Compound; Symmetry; Case; measured; Theory; Remark; Result
SbI3Cl5F3; P1; -; -; r2SCAN+D3(BJ)-ATM; -; formation enthalpy -1.06 eV atom⁻¹
ordered Sc0.25Ga0.25Al0.5N; Pmm2; -; -; PET-OMat-S (machine-learned potential); -; B_0 216 GPa
Ga2NP; R3m; C substituting for N, 1 in 7; -; rSCAN; doubtful: it includes the strain energy of another functional's geometry; substitution energy 1.50 eV
ordered PtS0.5Se1.5; Cm; two-dimensional (2D) nanosheet, 1 monolayer; -; LDA; doubtful; ionization potential (IP) 6.17 eV
gamma-CuBr; F-43m; (110) surface, 6.1 Å film; -; revPBE; doubtful: it includes the strain energy of another functional's geometry; surface formation energy -0.16 J/m^2
CrTiSe2 (11-20); P-3m1; t_film = 3.6 Å; -; LDA; -; work function Φ 4.55 eV
PtZrSi; Pnma; neutral missing Si atom, supercell of 24 atoms; -; GGA-PBE; -; theoretical highest occupied to lowest unoccupied eigenvalue gap 0.000 eV
Ta2CuAl; Pmmm; neutral O interstitial, 32-atom cell, from the pure elements; -; GGA-PBE; doubtful: it includes the strain energy of another functional's geometry; formation enthalpy -1.58 eV
rhombohedral WS2; -; -; smallest direct gap = 2.06 eV (3R, 77 K, A exciton transition energy, exciton binding not added); r2SCAN+D3(BJ); -; theoretical minimum direct band gap 1.978 eV
ThCr2Si2-type Rh2BaAs2 (101); I4/mmm; t_film = 7.7 Å; -; GGA-PBEsol; -; density of states N(E) averaged over approximately E_F ± 0.2 eV 0.285 states/eV per atom
Ca3Ag3As2P; P-62m; -; -; r²SCAN; doubtful: it includes the strain energy of another functional's geometry; formation enthalpy -0.87 eV atom⁻¹
ZrO2 (100); P42/nmc; t_film = 8.9 Å; ZrO2 (tetragonal, P42/nmc): mean surface energy = 0.9 J/m² (powder, nanostructure, surface enthalpy, nanocrystalline, area from XRD crystallite size, oxide melt solution calorimetry); LDA; -; surface formation energy 1.75 J/m^2
NbGaO4; C2/m; -; -; HSE06@PBE; -; theoretical minimum direct band gap 5.841 eV
CrLiO2; C2/m; substitutional N impurity at the O site, 1 out of 16; -; GGA-PBE; -; "total spin magnetic moment of the cell 1 Bohr magnetons; highest spin magnetic moment among all atomic sites 2.293 Bohr magnetons"
ordered Ge0.6Si0.4; Cm; -; Ge0.6Si0.4 (alloy, amorphous): optical gap = 1.41 eV (film, hydrogenated alloy); GGA-PBEsol; -; "theoretical largest energy gap near the Fermi level 0.349 eV; theoretical highest occupied to lowest unoccupied eigenvalue gap 0.349 eV"
rock-salt EuS; -; substitutional Sb impurity at the S site, with 6.25% antimony; -; GGA-PBE; -; "density of states N(E) averaged over approximately E_F ± 0.4 eV 0.906 states/eV per atom; degree of spin polarisation around E_F 85.25 %; total spin magnetic moment of the cell 110.8 Bohr magnetons; highest spin magnetic moment among all atomic sites 6.566 Bohr magnetons"